compound  symmetry  case  theory  remark  result
Cu2SbTe3  Cc  Co substituting for Cu (site 1 of 2), 1 in 12  GGA-PBEsol  -  DOS near EF (about ±0.4 eV) 0.471 states/eV per atom
tetragonal Sr2Au2Sb  P4/mbm, No. 127  -  r2SCAN+SOC  -  DOS near EF (about ±0.4 eV) 0.411 states/eV per atom
cubic rubidium hexachlorotechnetate(IV)  Fm-3m, No. 225  neutral chlorine vacancy (V_Cl), 36-atom cell  LDA  -  DOS near EF (about ±0.4 eV) 0.780 states/eV per atom
Mo12PtGe3  Pmmm  As substituting for Ge (site 2 of 2), 1 in 6  r2SCAN+SOC  -  DOS near EF (about ±0.4 eV) 0.507 states/eV per atom
tetragonal MgLaGa2Al  I-4m2, No. 119  neutral aluminum-on-magnesium antisite (Al_Mg), 25-atom cell  BLYP  -  DOS near EF (about ±0.4 eV) 0.462 states/eV per atom
Y2Ir3Rh  R-3m  Au substituting for Rh, 1 in 4  SCAN  -  DOS near EF (about ±0.4 eV) 0.705 states/eV per atom
Au2AgSn  P4/mmm  neutral Au vacancy, 32-atom cell  HSE  -  DOS near EF (about ±0.4 eV) 0.279 states/eV per atom
La2AgSi3  Fmmm  Lu substituting for La (next to 4 Ag and 8 Si), 1 in 8  BEEF-vdW  -  DOS near EF (about ±0.4 eV) 0.418 states/eV per atom
orthorhombic Sc5BiSb3Te  Cmcm, No. 63  -  r²SCAN  -  DOS near EF (about ±0.4 eV) 0.308 states/eV per atom; Sc5Bi4Te–Sc5Sb4Te mixing energy (I4/mmm endmembers as reference) 1.266 meV per atom
4Hc-TaSe2  P63mc  -  MS2  -  DOS near EF (about ±0.4 eV) 0.649 states/eV per atom
rhombohedral Ti4MnSe8  R-3m, No. 166  -  LDA  doubtful  DOS near EF (about ±0.4 eV) 0.578 states/eV per atom; spin polarisation near the Fermi level -1.12 %
triclinic Zr2AlSi2  P-1, No. 2  -  r2SCAN+SOC  -  DOS near EF (about ±0.4 eV) 0.418 states/eV per atom
V5Co  Cmmm  neutral V vacancy (next to 4 Co and 4 V), 36-atom cell  BEEF-vdW  -  DOS near EF (about ±0.4 eV) 1.220 states/eV per atom
fluorite-type PtSn2  Fm-3m, No. 225  iridium replacing platinum (Ir_Pt), 1 in 8  r²SCAN  doubtful  DOS near EF (about ±0.4 eV) 0.279 states/eV per atom
tetragonal Mg4Ag3Ga  P4/mmm, No. 123  -  HSE  -  DOS near EF (about ±0.4 eV) 0.274 states/eV per atom
Ta3AlC2 MAX phase  -  germanium replacing carbon (Ge_C), 1 in 16  rev-vdW-DF2  -  DOS near EF (about ±0.4 eV) 0.227 states/eV per atom